Computed values

With r²SCAN+rVV10, we obtain for Sc3Se in Pnma a net magnetic moment μ of 0.00 μB per atom.

Calculations on TaGe in P2$_{1}$3 with DFT (PBEsol) yield a net magnetic moment μ of 0.00 μB per atom.